First-principles data

LDA gives a neutral Te monovacancy (site 2 of 3) in a sheet of GeSc2SeTe3 (28-atom cell, chemical potentials of the pure elements) (remark: doubtful: it includes the strain energy of another functional's geometry) a formation energy of 3.77 eV.

PET-OMat-S (machine-learned potential) predicts that a neutral W-on-Mo antisite defect in hexagonal Mo2WTaSe8 (#187) (36-atom cell, chemical potentials of the pure elements) (remark: doubtful: it includes the strain energy of another functional's geometry) has a formation energy of 0.42 eV.

LDA gives a neutral Pt-on-Y antisite defect in cubic YPt2 (#227) (supercell size: 24 atoms, chemical potential limit: Y-rich) a formation energy of 3.46 eV.

PBE predicts that a neutral Sn vacancy (next to 6 Au) in AuCuSn2 (P-6m2) (32-atom cell, from the pure elements) (remark: doubtful: it includes the strain energy of another functional's geometry) has a formation energy of 1.20 eV.

r2SCAN gives a neutral interstitial H atom in tetragonal NiCoSi4 (#123) (24-atom cell, chemical potentials of the pure elements) a formation energy of 1.20 eV.

PBEsol predicts that a neutral O monovacancy (next to 2 Zr) in tetragonal ordered BaHf0.5Zr0.5O3 (#123) (30-atom cell, chemical potentials of the pure elements) (remark: doubtful: it includes the strain energy of another functional's geometry) has a formation energy of 6.71 eV.

PBE gives the neutral Ga self-interstitial in hexagonal Ga2CuAgO4 (#187) (32-atom cell, chemical potentials of the pure elements) (remark: doubtful: it includes the strain energy of another functional's geometry) a formation energy of 3.11 eV.

PBE+D3(BJ) gives a neutral interstitial F atom in Ge (32-atom cell, chemical potentials of the pure elements) a formation energy of -1.81 eV.

r2SCAN+rVV10 gives a neutral K monovacancy (4-fold site) in tetragonal TaK3O8 (#121) (24-atom cell, chemical potentials of the pure elements) (remark: doubtful: it includes the strain energy of another functional's geometry) a formation energy of 4.83 eV.

r2SCAN predicts that the neutral P self-interstitial in triclinic GaIn5P4As2 (#1) (24-atom cell, chemical potentials of the pure elements) (remark: doubtful: it includes the strain energy of another functional's geometry) has a formation energy of 3.07 eV.

r2SCAN predicts that a neutral Ni monovacancy (site 1 of 2) in orthorhombic Ni4CoSi10 (#71) (30-atom cell, chemical potentials of the pure elements) (remark: doubtful: it includes the strain energy of another functional's geometry) has a formation energy of 2.97 eV.

PBE predicts that a neutral As monovacancy in tetragonal MnNaAs (#129) (24-atom cell, chemical potentials of the pure elements) has a formation energy of 3.29 eV.

r2SCAN+D3(BJ) gives a neutral S monovacancy (site 2 of 7) in trigonal ordered W0.5Mo0.5S1.75Se0.25 (#156) (36-atom cell, chemical potentials of the pure elements) a formation energy of 3.35 eV.

PBE+D4 predicts that a neutral Ca monovacancy (4-fold site) in trigonal Ca2AsCl (#156) ((0001) biaxial strain ε = +1.5% (indexed on the ordered crystal's axes), 36 atoms per cell, elemental reference states) (remark: doubtful: it includes the strain energy of another functional's geometry) has a formation energy of 4.65 eV.

LDA gives a neutral N monovacancy (next to 2 Hf and 4 Ti) in orthorhombic TiHfN (#65) (24-atom cell, chemical potentials of the pure elements) (remark: doubtful: it includes the strain energy of another functional's geometry) a formation energy of 5.51 eV.

PBEsol predicts that a neutral Sb monovacancy (next to 4 Ga) in trigonal AlGa2PSb2 (#156) (24-atom cell, chemical potentials of the pure elements) (remark: doubtful: it includes the strain energy of another functional's geometry) has a formation energy of 2.59 eV.

PBEsol gives a neutral Sb-on-Bi antisite in In2SbBi (R3m) (under +0.8% of biaxial strain in the (0001) plane ({111} on the underlying cubic axes), 28-atom cell, from the pure elements) a formation energy of -0.25 eV.

MACE-MPA-0 (machine-learned potential) predicts that a neutral S monovacancy in orthorhombic ZnS (#44) (32-atom supercell at +0.75% equibiaxial strain parallel to (110), Zn-rich growth conditions) has a formation energy of 2.18 eV.

PBEsol predicts that a neutral Li monovacancy (13-fold site) in tetragonal LiH2N (32-atom cell, chemical potentials of the pure elements) has a formation energy of 3.46 eV.

PBEsol gives a neutral Te monovacancy (next to 1 Pt and 2 Sn) in monoclinic PtSnTe4 (#10) (24-atom cell, chemical potentials of the pure elements) a formation energy of 1.32 eV.

PBE predicts that a neutral P vacancy in wurtzite InP (P63mc) (36-atom cell, In-rich) (remark: doubtful) has a formation energy of 1.89 eV.

PBE predicts that a neutral Te monovacancy in wurtzite CdTe (supercell size: 36 atoms, chemical potential limit: Te-rich) has a formation energy of 2.67 eV.

MACE-MPA-0 (machine-learned potential) gives a neutral Cd-on-Cu antisite defect in half-Heusler CuCdSb (24-atom cell, chemical potentials of the pure elements) a formation energy of 0.53 eV.

PET-OMat-S (machine-learned potential) predicts that a neutral Ni vacancy (site 2 of 3) in Pt5Ni3Ge2Si6 (Pm) (32-atom cell, from the pure elements) has a formation energy of 1.45 eV.

PBEsol predicts that a neutral Hf vacancy in rock-salt HfN (Fm-3m) (54-atom cell, Hf-rich) (remark: doubtful) has a formation energy of 2.47 eV.

LDA predicts that a neutral P monovacancy in rhombohedral Ba2PCl (#166) (28-atom cell, chemical potentials of the pure elements) has a formation energy of 2.82 eV.

MACE-MPA-0+D3(BJ) (machine-learned potential) gives a neutral N monovacancy (next to 4 Al, 1 Ga and 1 Sc) in monoclinic ordered Sc0.125Ga0.125Al0.75N (#12) (48-atom cell, chemical potentials of the pure elements) a formation energy of 3.93 eV.

SevenNet-0 (machine-learned potential) predicts that a neutral Hf vacancy (site 1 of 2) in Al4Hf3C6 (R-3m) (52-atom cell, from the pure elements) has a formation energy of 7.25 eV.

PBE gives a neutral Zn monovacancy in cubic Cr2ZnSe4 (#227) (28-atom cell, chemical potentials of the pure elements) a formation energy of 1.58 eV.

PBE predicts that a neutral Hf vacancy in HfZrCN (R3m) (28-atom cell, from the pure elements) has a formation energy of 5.42 eV.

r2SCAN gives a neutral interstitial F atom in monoclinic ordered W0.5Mo0.5Te1.25S0.25Se0.5 (#8) (24-atom cell, chemical potentials of the pure elements) (remark: doubtful: it includes the strain energy of another functional's geometry) a formation energy of -1.39 eV.

PBE gives a neutral Cu-on-Al antisite (next to 6 Al and 6 Cu) in Al2Cu (C2/m) (36-atom cell, Al-rich) a formation energy of 0.18 eV.